Calculated properties

| compound | space group | functional | result |
|---|---|---|---|
| CaIrIn | P-62m | r2SCAN meta-GGA | 3d-projected local density of states at the Fermi level per eV per calcium atom 0.15; 5d-projected local density of states at the Fermi level per eV per iridium atom 0.42; 5s-projected local density of states at the Fermi level per eV per indium atom 0.075; 5p-projected local density of states at the Fermi level per eV per indium atom 0.36 |
| CaLaNiRh | Amm2 | r2SCAN meta-GGA | 3d-projected local density of states at the Fermi level per eV per calcium atom 0.12; 5d-projected local density of states at the Fermi level per eV per lanthanum atom 0.21; 4f-projected local density of states at the Fermi level per eV per lanthanum atom 0.025; 3d-projected local density of states at the Fermi level per eV per nickel atom 0.26; 4d-projected local density of states at the Fermi level per eV per rhodium atom 0.17 |
| cubic Mn₂VAl | Fm-3m | r2SCAN meta-GGA | 3d-projected local density of states at the Fermi level per eV per manganese atom 0.33; 3d-projected local density of states at the Fermi level per eV per vanadium atom 0.42; 3p-projected local density of states at the Fermi level per eV per aluminum atom 0.28 |
| monoclinic Sc₄Sb₂AsSe | P2/m | r2SCAN meta-GGA | 3d-projected local density of states at the Fermi level per eV per scandium atom 0.46; 5s-projected local density of states at the Fermi level per eV per antimony atom 0.002; 5p-projected local density of states at the Fermi level per eV per antimony atom 0.081; 4s-projected local density of states at the Fermi level per eV per arsenic atom 0.002; 4p-projected local density of states at the Fermi level per eV per arsenic atom 0.052; 4p-projected local density of states at the Fermi level per eV per selenium atom 0.042 |
| tetragonal Hf₂TiNbO | P4/mmm | r2SCAN meta-GGA | 5d-projected local density of states at the Fermi level per eV per hafnium atom 0.61; 3d-projected local density of states at the Fermi level per eV per titanium atom 1.12; 4d-projected local density of states at the Fermi level per eV per niobium atom 0.83; 2p-projected local density of states at the Fermi level per eV per oxygen atom 0.023 |
| trigonal La₂Cu₄ZnSn | P-3m1 | r2SCAN meta-GGA | 5d-projected local density of states at the Fermi level per eV per lanthanum atom 1.40; 4f-projected local density of states at the Fermi level per eV per lanthanum atom 0.10; 3d-projected local density of states at the Fermi level per eV per copper atom 0.094; 3d-projected local density of states at the Fermi level per eV per zinc atom 0.008; 5s-projected local density of states at the Fermi level per eV per tin atom 0.025; 5p-projected local density of states at the Fermi level per eV per tin atom 0.54 |
| La2Rh6GeB | Pmmn | r2SCAN meta-GGA | 5d-projected local density of states at the Fermi level per eV per lanthanum atom 0.13; 4f-projected local density of states at the Fermi level per eV per lanthanum atom 0.020; 4d-projected local density of states at the Fermi level per eV per rhodium atom 0.75; 4s-projected local density of states at the Fermi level per eV per germanium atom 0.008; 4p-projected local density of states at the Fermi level per eV per germanium atom 0.13; 2p-projected local density of states at the Fermi level per eV per boron atom 0.090 |
| V-phase Nb₄Ni₄Si₇ | - | r2SCAN meta-GGA | 4d-projected local density of states at the Fermi level per eV per niobium atom 0.94; 3d-projected local density of states at the Fermi level per eV per nickel atom 0.31; 3p-projected local density of states at the Fermi level per eV per silicon atom 0.14 |
| monoclinic Ag₃GaAl₂ | P2₁/m | r2SCAN meta-GGA | 4d-projected local density of states at the Fermi level per eV per silver atom 0.051; 4s-projected local density of states at the Fermi level per eV per gallium atom 0.14; 4p-projected local density of states at the Fermi level per eV per gallium atom 0.24; 3p-projected local density of states at the Fermi level per eV per aluminum atom 0.26 |
| rhombohedral SrMgAu₄Zn₂ | R-3m | r2SCAN meta-GGA | 4d-projected local density of states at the Fermi level per eV per strontium atom 0.54; 5d-projected local density of states at the Fermi level per eV per gold atom 0.057; 3d-projected local density of states at the Fermi level per eV per zinc atom 0.005 |
| orthorhombic Au₂BiSb | Pmmn | r2SCAN+rVV10 | 5d-projected local density of states at the Fermi level per eV per gold atom 0.11; 6s-projected local density of states at the Fermi level per eV per bismuth atom 0.026; 6p-projected local density of states at the Fermi level per eV per bismuth atom 0.56; 5s-projected local density of states at the Fermi level per eV per antimony atom 0.041; 5p-projected local density of states at the Fermi level per eV per antimony atom 0.57 |
| monoclinic Hf₂Ta₄C₃P₃ | C2/c | r2SCAN meta-GGA | 5d-projected local density of states at the Fermi level per eV per hafnium atom 0.27; 5d-projected local density of states at the Fermi level per eV per tantalum atom 0.42; 2p-projected local density of states at the Fermi level per eV per carbon atom 0.055; 3p-projected local density of states at the Fermi level per eV per phosphorus atom 0.074 |